Q: What does BEEF-vdW give for v$_\text{Zn}^{0}$ (site 1 of 3) in Sr$_{2}$Zn$_{4}$AlGe$_{3}$ (space group P-4m2) (30-atom supercell, referenced to the pure elements) (remark: doubtful: it includes the strain energy of another functional's geometry)?
A: The defect formation energy is 0.7 eV.

Q: What does MACE-MPA-0 (machine-learned potential) give for v$_\text{Yb}^{0}$ in Yb$_{4}$Bi$_{3}$ (space group I-43d) (supercell of 28 atoms, under ytterbium-rich conditions)?
A: The defect formation energy is 2.9 eV.

Q: What does DFT-HSE06 give for a neutral Ca-on-Ta antisite in Ca2LaTaN4 (space group Pmn21) (32-atom cell, from the pure elements) (remark: doubtful: it includes the strain energy of another functional's geometry)?
A: The defect formation energy is 8.6 eV.

Task: estimate the r2SCAN+rVV10 result for Ga$_\text{Ru}^{0}$ in MgSc$_{4}$RuGa$_{2}$ (space group R-3m) (32-atom supercell, referenced to the pure elements).
Answer: defect formation energy -0.4 eV

Q: What does MACE-MPA-0 (machine-learned potential) give for v$_\text{C}^{0}$ (next to 3 Ti and 3 W) in Ti$_{4}$WC$_{4}$N (space group R-3m) (40-atom supercell, referenced to the pure elements)?
A: The defect formation energy is 0.1 eV.

Q: What does DFT-HSE06 give for v$_\text{S}^{0}$ (next to 1 Al, 1 Ga and 1 In) in ordered In$_{0.5}$GaAl$_{0.5}$S$_{3}$ (space group C2/c) (40-atom supercell, referenced to the pure elements) (remark: doubtful: it includes the strain energy of another functional's geometry)?
A: The defect formation energy is 2.2 eV.

Q: What does BEEF-vdW give for v$_\text{Se}^{0}$ (site 3 of 4) in ordered Cd$_{0.75}$Hg$_{0.25}$Se (space group Pm) (32-atom supercell, referenced to the pure elements) (remark: doubtful: it includes the strain energy of another functional's geometry)?
A: The defect formation energy is 1.2 eV.

Q: What does DFT-r2SCAN give for v$_\text{In}^{0}$ (site 3 of 3) in Pd$_{4}$AuIn$_{3}$ (space group P4/mmm) (32-atom supercell, referenced to the pure elements) (remark: doubtful)?
A: The defect formation energy is 1.3 eV.

Q: What does r2SCAN+D3(BJ) give for v$_\text{F}^{0}$ in Au$_{4}$FBr$_{3}$ (space group Cmm2) (32-atom supercell, referenced to the pure elements)?
A: The defect formation energy is 2.9 eV.

Q: What does DFT-r2SCAN give for v$_\text{Cu}^{0}$ (site 1 of 2) in Pt$_{7}$Cu$_{4}$ (space group P-1) (supercell of 33 atoms, under copper-rich conditions)?
A: The defect formation energy is 1.2 eV.

Q: What does DFT-HSE06 give for Ni$_\text{Fe}^{0}$ (next to 7 Fe, 4 Ga and 3 Ni) in Fe$_{4}$NiGa$_{2}$ (space group R-3m) (28-atom supercell, referenced to the pure elements) (remark: doubtful: it includes the strain energy of another functional's geometry)?
A: The defect formation energy is -0.9 eV.

Q: What does DFT-r2SCAN give for Pd$_\text{i}^{0}$ in MnPt$_{4}$PdAs (space group P4/mmm) (28-atom supercell, referenced to the pure elements)?
A: The defect formation energy is 1.7 eV.

Task: estimate the DFT-HSE06 result for v$_\text{Zn}^{0}$ (11-fold site) in Cu$_{5}$Zn$_{6}$ (space group Immm) (supercell of 33 atoms, under copper-rich conditions) (remark: doubtful: it includes the strain energy of another functional's geometry).
Answer: defect formation energy 0.8 eV

Task: estimate the GAM result for Nb$_\text{i}^{0}$ in ordered Ta$_{1.75}$Nb$_{0.25}$C (space group P3m1) (48-atom supercell, referenced to the pure elements) (remark: doubtful: it includes the strain energy of another functional's geometry).
Answer: defect formation energy 8.9 eV

Task: estimate the DFT-r2SCAN result for Ga$_\text{Mg}^{0}$ (next to 1 Ga, 10 Mg and 1 Mn) in Mg$_{14}$MnGa (space group P-6m2) (48-atom supercell, referenced to the pure elements).
Answer: defect formation energy -0.1 eV

Task: estimate the WC result for Tl$_\text{i}^{0}$ in CsTlBr$_{2}$ (space group R-3m) (28-atom supercell, referenced to the pure elements) (remark: doubtful: it includes the strain energy of another functional's geometry).
Answer: defect formation energy 1.4 eV